crystal  symmetry  theory  result
Mg2WMoN4  Pbcm  r2SCAN meta-GGA  net magnetic moment μ 0.00 μB per atom
SrMoN2  P63/mmc  HSE06 hybrid DFT  calculated smallest direct gap 1.61 eV; calculated SOC-corrected band gap 0.17 eV
LaAl3C3  P63/mmc  r2SCAN+rVV10  incompressibility 152 GPa
Pd3Cu21Ag2Au10  C2/m  DFT (PBEsol)  ρ 13.09 g/cm3; energy relative to the most stable decomposition products 29 meV atom⁻¹; D(EF) 0.27 per eV per atom